Calculated properties

r²SCAN+U run on gillespite II (BaFeSi4O10) finished: formation energy = -3.00 eV per atom
DFT-r2SCAN run on MoFeAl4 [F222] finished: largest atomic moment = 2.33 μB, magnetisation = 0.27 T, size of the spin polarisation at Fermi level = 90 %, lead of parallel spins over the best other order = 123 meV per magnetic atom
G0W0 with the Bethe-Salpeter equation (from r²SCAN) run on NaLi2TaTe4 [P-42m] (remark: estimated for the indirect exciton, with the direct one at 2.46 eV) finished: calculated optical gap by G0W0 and the Bethe-Salpeter equation = 2.20 eV
DFT-r2SCAN run on Zr2Co3Si [R-3m] finished: volume = 13.6 Å³ per atom